Computed values

- low quartz (SiO<sub>2</sub>), O-site vacancy complexed with Si-site Ge, spin-polarized, total moment 0 μB at charge state +2 and 1 μB at charge state +1: r2SCAN meta-GGA (remark: one charge is never the lowest (negative U); an unsure charge correction; the carrier changes its orbital on the way; one vibration describes it poorly; such barriers missed their lab check, and real ones can be far lower) activation barrier for capture of an electron at charge +2, Marcus model 0.83 eV, classical hole trapping barrier from configuration-coordinate potential energy curves, defect charge +1 before capture 0.08 eV, E<sub>b</sub> (Marcus), hole capture, q = +1 0.13 eV
- six-coordinate site of α-AlF<sub>3</sub>(01-12), ligand transfer F* + TiCl4 → Cl* + TiFCl3, which hands Cl to a top Al atom (originally bonded to 6 F; already with 1 Cl in place of as many F), 1.92 nm² slab cell: rev-vdW-DF2//r²SCAN+rVV10 (remark: not checked against measurements) energy of adsorption before the reaction step (negative if bound) -1.24 eV
- wurtzite GaN in P6<sub>3</sub>mc, hexagonal, Ga-site Zn complexed with Ga-site Sc, Q = 0, S = 1/2, point group ~Cs: PBEsol on HSE06 geometries total spin population on the Ga atoms 0.00 electrons, total spin population on the N atoms 0.95 electrons, total spin population on the Sc atoms 0.01 electrons, total spin population on the Zn atoms 0.04 electrons
- an intermediate of the gas-phase ligand exchange TaHI4 + BH3 → TaH2I3 + BH2I, singlet, with both the old and the new bonds: ωB97X-D3(BJ) distance between the Ta and I atoms whose bond is broken in the reaction 2.85 Å, MBO of the Ta–I bond that breaks in the reaction 0.58, distance between the B and H atoms whose bond is broken in the reaction 1.27 Å, MBO of the B–H bond that breaks in the reaction 0.60, Ta-H bond distance (bond that forms during the reaction) 1.96 Å, Ta-H MBO (bond formed on reaction) 0.33
- Ti/V(110), single adatom at a close-packed step: DFT (PBEsol) energy change on moving from the terrace to the foot of the step -0.857 eV
- nitrogen-vacancy–fluorine complex near the interface of Al<sub>2</sub>SiO<sub>5</sub>-capped GaN(0001), at a depth of 0.8 Å in GaN, measured from interface 2 between its N face (000-1) and Al<sub>2</sub>SiO<sub>5</sub>: HISS (remark: one site in one model; includes a wider rearrangement of the stack; not checked against measurements) E<sub>pass</sub> (vs. F<sub>2</sub> molecules, E<sub>F</sub> at GaN midgap, exothermic if negative) -4.88 eV, reaction energy for defect + HF → passivated defect + 1/2 H<sub>2</sub> (negative if exothermic), Fermi level at midgap of GaN -1.84 eV
- the reaction Ni(dmap)2* + H* → Ni(dmap)* + Hdmap* on Al-terminated NiAl(100), Hdmap: 1-dimethylamino-2-propanol, dmap: 1-dimethylamino-2-propoxide: RPBE//rev-vdW-DF2 (remark: this method puts whole depositions too far uphill; a bond is so stretched that an adsorbate may be little more than its pieces) reaction energy for separately adsorbed reactants and products 0.45 eV
- 3C-SiC in F-43m, cubic, Si-site B complexed with Si-site Al, global-minimum configuration found for each charge state: HSE06 hybrid DFT (remark: the pair may not be bound; not checked against measurements) CTL (-1/-2) referenced to the valence band edge, cell volume changed hydrostatically by -1.5% 1.043 eV, CTL (-1/-2) referenced to the valence band edge, cell volume changed hydrostatically by +1.5% 1.021 eV, charge transition level ε(-1/-2) relative to the VBM at -2% biaxial strain in the (001) plane, most favorable defect orientation 1.006 eV, charge transition level ε(-1/-2) relative to the VBM at +2% biaxial strain in the (001) plane, most favorable defect orientation 0.874 eV, defect level E(-1/-2) − E<sub>v</sub> in the most stable orientation, uniaxially stressed along [110] to -1% strain 0.993 eV, defect level E(-1/-2) − E<sub>v</sub> in the most stable orientation, uniaxially stressed along [110] to +1% strain 0.998 eV
- Ir(C<sub>2</sub>H<sub>4</sub>)<sub>2</sub>(acac) adsorbed on Ir(211) precovered with 7.7 O per nm², 1.82 nm² cell, acac: acetylacetonate: RPBE//rev-vdW-DF2 (remark: the same calculation in rev-vdW-DF2 missed its lab check on clean surfaces; it may split as it lands) change in adsorbate binding energy from the clean surface (positive = weakened, negative = strengthened) 0.58 eV
- otherwise clean InSb(110) surface, reaction CH3* → CH3(g) (desorption of a radical) at a surface In atom, one Sb neighbor left uncapped, A<sub>cell</sub> = 1.80 nm²: RPBE//r²SCAN+rVV10 (remark: not checked against measurements) desorption energy 0.93 eV
- amorphous In-Zn-O with In:Zn = 1:2, In atom (bonded to 5 O; to 4 O without the defect; 2.99 Å from the defect) at an O vacancy (charge 0; the missing O was bonded to 1 In and 3 Zn; nearest metals Zn at 1.7 Å, Zn at 1.8 Å, In at 2.2 Å, Zn at 2.7 Å and In at 3.0 Å): r2SCAN meta-GGA (remark: such values missed their lab check, which had only other elements; a learned potential made the glass; it may ionize in a larger cell; includes a lasting rearrangement of the glass) C_Q(¹¹⁵In) -286 MHz, asymmetry parameter of the nuclear quadrupole interaction 0.49
- Ru-decorated Σ9 (221)[1-10] symmetric tilt grain boundary in fcc Rh, substitutional at Rh site, 2.31 solute atoms/nm²: LAK + Landauer transport (remark: the same calculation in r2SCAN missed its lab check on pure metals' clean boundaries; may not be converged) excess specific resistance relative to the clean boundary 0.035 fΩ m², RA 0.432 fΩ m², average reflection probability R 49.6 %, Landauer conductance per unit area 1.147 ×10¹⁵ S/m²
- Ag in Fm-3m, Ni migration by the vacancy mechanism, on Ag's site, paired with a vacancy of Ag: r2SCAN meta-GGA (remark: this method missed its lab check on differences between solutes) intrinsic diffusion activation energy (equilibrium vacancies) 1.64 eV, Q at fixed vacancy concentration 0.80 eV
- α-Al<sub>2</sub>O<sub>3</sub> in R-3c, rhombohedral, O-site Cl complexed with Al-site Ca, charge 0, atom: Al with 5 O at 1.78 to 2.01 Å and 1 Cl at 2.13 Å, 2.1 Å from the defect: r2SCAN meta-GGA net Bader charge on Al in the ground state 2.49 e, change in Al Bader charge relative to the perfect crystal -0.02 e
- zinc-blende InP, P-site O complexed with In-site Be, defect charge +2, Cs point symmetry: RPBE at r²SCAN's lattice Be-O bond distance at the defect in the 64-site cell with one k-point 1.509 Å
- gaseous WO, name: tungsten monoxide: PBE0-D3(BJ)//ωB97X-D3(BJ) (remark: includes a large, rough spin-orbit shift; a ground state's spin is unsure) adiabatic electron affinity 1.05 eV
- amorphous indium gallium zinc oxide with an atomic ratio of In:Ga:Zn = 1:4:1, O atom (bonded to 3 Ga; to 3 Ga and 1 Zn without the defect; 2.41 Å from the defect) at interstitial H (charge +1; as a hydroxyl; nearest metals Ga at 2.4 Å, Ga at 2.4 Å, Zn at 2.4 Å, Ga at 2.8 Å and Zn at 3.1 Å): HSE06 on r²SCAN geometries (remark: such values missed their lab check; a learned potential made the glass) C_Q (e²qQ/h) of ¹⁷O 4.17 MHz
- bimolecular gas-phase exchange B(CH<sub>2</sub>CH<sub>3</sub>)(CH<sub>3</sub>)<sub>2</sub> + Zn(C<sub>2</sub>H<sub>5</sub>)<sub>2</sub> → B(CH<sub>2</sub>CH<sub>3</sub>)<sub>2</sub>(CH<sub>3</sub>) + Zn(C<sub>2</sub>H<sub>5</sub>)(CH<sub>3</sub>): ωB97M-V//ωB97X-D3(BJ) (remark: not checked against measurements) TS enthalpy at 298 K relative to separated reactants (singlet pathway, step 2 of 2) 6.2 kJ mol⁻¹
- Al–O bond cleavage in Al(OH)<sub>2</sub>(H<sub>2</sub>O)-OAl(OH)<sub>2</sub>(H<sub>2</sub>O) (a cluster model of Al<sub>2</sub>O<sub>3</sub>) by HCl in aqueous solution, via initial addition of the incoming ligand to the metal, 1 M etchant as a preformed complex, 3 added explicit waters: PBE0-D3(BJ)/SMD//B3LYP-D4 (remark: this method missed its lab check; includes the metal's uptake of water; the metal may hold too few waters; forms with a further bridge, which can be much lower, were left out) ΔG at 25 °C from the separated reactants to the first transition state (Al–Cl bond formation with hydrogen transfer) -20.7 kJ mol⁻¹, ΔG of the intermediate vs. separated reactants (bond intact, new ligand other than H2O on the metal, 25 °C) -35.1 kJ mol⁻¹, free energy of the product complex with respect to the isolated reactants at 25 °C -16.9 kJ mol⁻¹
- AlN:Mg,Si (16.7 and 16.7 cat%, respectively), layered hexagonal structure with the layers fixed flat, in-plane lattice fixed to that of wurtzite (0001) at +1% biaxial strain, one Al<sub>32</sub>Mg<sub>8</sub>Si<sub>8</sub>N<sub>48</sub> special quasirandom structure: DFT (PBEsol) (remark: the same calculation in HSE06 missed its lab check) calculated band gap (counting any defect levels) 2.89 eV
- diamond cubic Si in Fd-3m, cubic, vanadium interstitial defect complexed with Au on a lattice site, global-minimum configuration found for each charge state: r2SCAN meta-GGA (remark: the spin is unsure) relaxation volume ΔV<sub>rel</sub> of the +1 charge state, Fermi energy at the valence band edge 9.5 Å3, relaxation volume for q = +1, E<sub>F</sub> at the CBM 6.7 Å3, lowest (most negative or least positive) strain derivative of the formation energy among defect orientations, (001) biaxial tension, charge state +1, Fermi level at the valence band maximum -121 meV/%, (dE_f/dε_∥)_max over orientations, (001) biaxial strain, tension positive, q = +1, E<sub>F</sub> = E<sub>VBM</sub> 22 meV/%, strain derivative of the defect formation energy for uniaxial stress along [110] (tensile strain positive), charge state +1, E<sub>F</sub> at the VBM, minimum over defect orientations -57 meV/%, maximum strain derivative of the defect formation energy over orientations, uniaxial tension along [110], charge state +1, Fermi level at the VBM 11 meV/%
- interstitial B at the coincidence interface of Al3Sc(111) with Si-terminated 3C-SiC(111), A = 1.16 nm² per solute, coincidence lattice of 4:13 surface meshes, azimuthal rotation 13.9°, SiC strained by 4.1% and 4.1%: DFT (PBEsol) (remark: the same calculation in r2SCAN missed its lab check; an idealized interface, with no sites tried inside the SiC; the conductor would break within itself first; includes a transfer of charge that parted faces wouldn't have) Rice-Wang change in work of separation per solute atom, solute on the SiC fracture surface (negative if embrittling) -1.43 eV
- Mo(NH<sub>3</sub>)(PF<sub>3</sub>)<sub>3</sub>/β-Mo<sub>2</sub>N(001) (mixed Mo/N termination): rev-vdW-DF2 (remark: this method missed its lab check; some starts fell apart, so it may be short-lived) formation energy relative to Mo(s), HF(g), PH<sub>3</sub>(g), NH<sub>3</sub>(g) and H<sub>2</sub>(g) -8.02 eV
- inward diffusion of O at the Al/Ru-terminated RuAl(110) surface, the most weakly bound atom of an adsorbed layer of 5.3 O atoms/nm² (4 per cell), with the others left on the surface, from its most stable site on the surface to that up to 2.15 Å deep: r²SCAN+rVV10 on rescaled rev-vdW-DF2 geometries (remark: not checked against measurements; the slab may have a lower magnetic state) overall classical barrier height (ZPE excluded) 1.78 eV
- GeO<sub>2</sub> in non-crystalline form, one H2O molecule, at the bottleneck in one periodic cell, closest contact 1.99 Å between H of the gas and O of the glass, opening centred 2.72 Å from the nearest atom of the undisturbed structure: PBE0-D3(BJ) on r²SCAN+rVV10 geometries (remark: not checked against measurements; a learned potential made the glass; what the saddle joins is unconfirmed; one of the path's saddles is unconfirmed, so the barrier may be too low; a lower path may be missing) permeation barrier (highest point on the lowest-barrier path through the glass, relative to the free gas) -0.22 eV, diffusion activation energy E<sub>D</sub> (maximum along the most favourable pathway through the glass, measured from the most stable site) 0.65 eV
- ordered Ga<sub>0.875</sub>Al<sub>0.125</sub>As in F-43m, cubic, Al-site Pt, ordered alloy, at the chemical-potential limit that minimizes the defect formation energy, μ_Pt = -1.24 eV and μ_Al = -0.98 eV referenced to the elements: r²SCAN with HSE06 band edges (remark: the defect may not keep this charge in a larger cell; not checked against measurements) energy of formation for net charge -3 with the electron chemical potential at the VBM 6.43 eV
- bare Cu2O(111), reaction ZnEt2 → ZnEt* + Et* (dissociative adsorption), A<sub>cell</sub> = 1.24 nm²: r²SCAN+rVV10 (remark: not checked against measurements; includes a rearrangement of the surface; the reference surface relaxed to a lower form) energy change on reactant adsorption (adsorbed minus separated) -1.91 eV
- adsorbate-free rutile-type TiO<sub>2</sub>(110), ordered monolayer of the thiol C11H24OS (R-SH → RS* + H*, R = 11-hydroxyundecyl, H* on a surface anion): optB88-vdW on rev-vdW-DF2 geometries (remark: not checked against measurements; sensitive to the slab's thickness; a small difference, which magnifies errors; at one density or more, not every molecule is bonded to the surface; at one density or more, protons moved, so the layer isn't quite the equation's product) energy change per molecule added on taking the packing density from 3.49 to 5.23 per nm² (negative if energy is released) -1.6 eV
- m-ZrO<sub>2</sub>, Zr-site Mg complexed with Zr-site Ge, charge -1, spin 1/2, about C1 symmetry, nucleus: Zr with 7 O at 2.09 to 2.21 Å, 3.12 Å from the atom with the most spin: r²SCAN on HSE06 geometries (remark: this charge is never the stable one; the isotropic part lacks core polarization; in a test radical the isotropic part was over 25% off the all-electron value) axial hyperfine parameter b of ⁹¹Zr (defined by A∥ = a + 2b) 0.26 MHz
- aqueous conversion of [Zr(C3H2O4)(OH)(H2O)4]⁺ (distorted pentagonal bipyramidal, singlet, ligand bound by 2 carboxyl O) to [Zr(C3H2O4)(OH)(H2O)5]⁺ (dodecahedral, singlet, ligand bound by 2 carboxyl O), balanced by liquid water; ligand, in any protonation state: malonate: r²SCAN-D4/SMD//B3LYP-D4 with no outer waters (remark: not checked against measurements) standard ΔG at 25 °C 14.0 kJ mol⁻¹
- cleavage of the Si–H bond in the SiH(GeH<sub>3</sub>)<sub>2</sub>–H cluster model of SiGe by NH<sub>2</sub>O⁻ in aqueous solution, extra explicit waters: 3, etchant: 1 M, mechanism: associative: ωB97M-V/SMD//B3LYP-D4 (remark: this method missed its lab check; the change with temperature is unreliable) overall free-energy barrier ΔG‡ (80 °C, largest climb from the reactants or any earlier minimum) 85.0 kJ mol⁻¹, lg(k/s⁻¹) per bond from Eyring theory at 80 °C and c(etchant) = 1 mol/L 0.3
- atomic N adsorbed on Si-terminated tetragonal WSi2(112) precovered with 12.1 N per nm², 1.24 nm² cell: rev-vdW-DF2 (remark: the surface itself rearranges; the layer rearranges into a higher form than its reference, and a lower one may exist; the layer has a lower arrangement that the search missed; may include a further rebuilding of the surface) closest N(ads)–Si(surf) contact 1.70 Å, closest N(ads)–W(surf) contact 2.25 Å